We ran DFT-r2SCAN on B_C (5-fold site) in monoclinic CaC₂-III (1 out of 16) and found that its computed max. energy gap near E_F is 1.103 eV and its computed ε(lowest unoccupied) − ε(highest occupied) is 1.103 eV.
When Mg_Zn[0] in Mg₂ZnN₂ (space group C2/m, #12) (40 atoms per supercell) is calculated with r²SCAN0, the computed max. energy gap near E_F is 2.603 eV and the computed ε(lowest unoccupied) − ε(highest occupied) is 2.603 eV.